Calculations on the neutral P_Mo defect in MoPO5 (space group P4/n) (28-atom supercell) with r2SCAN yield a net spin moment of the cell of 3 μB and a largest spin moment on one atom of 0.891 μB.
Calculations on the (11-20) surface of MoRu (space group P-6m2) (slab thickness = 8.2 Å) with PBEsol yield a work function of 4.3 eV.
With PBEsol, we obtain for the Hf_W defect (site 1 of 2) in W3MoSi8 (space group P2/m) (site fraction 1/6) a density of states within about 0.4 eV of the Fermi level of 0.231 states/eV per atom.
With PBEsol, we obtain for the (010) surface of Bi2Sb2Se3Te3 (space group Cm) (8.4 Å film) an ionization energy of 4.7 eV.
With PET-OMAD-S (machine-learned potential), we obtain for GaAl3InSb5 (space group Cm) a shear modulus (Hill average) of 25.83 GPa, a Young's modulus (Hill average) of 65.85 GPa, a highest zone-centre vibration of the computed cell of 317.9 cm⁻¹, an energy of mixing from GaAl4Sb5 and GaIn4Sb5 in the Imm2 structure of 3.104 meV/atom, a Poisson's ratio (Hill average) of 0.275 and a Vickers hardness (empirical estimate) of 3.900 GPa.
Calculations on a two-dimensional structure of 2H-tungsten ditelluride (number of layers: 2) with PBE yield a hole mass (harmonic mean over directions) of 0.416 m_e.
Calculations on a sheet of CrSBr (space group Pmmn) (2 layers) with LDA yield an ionization energy of 5.9 eV.
With HSE06, we obtain for a (110)-oriented film of InSb (indium antimonide) (thickness: approx. 14 Å) an electron affinity of 3.6 eV.
Calculations on the (001) surface of osbornite (titanium nitride) (slab thickness = 10.4 Å) with PBE yield a surface energy of 1.3 J/m2.
With PET-OMat-S (machine-learned potential), we obtain for Al3PAs2 (space group Imm2) a volume of 23 Å³/atom.
With HSE06@PBE, we obtain for the (11-20) surface of NaYAsBr (space group R3m) (4.1 Å film) a theoretical smallest direct gap of 2.217 eV.
Calculations on TiRuRhAl (space group P4mm) with r2SCAN yield a volume of 14 Å³/atom.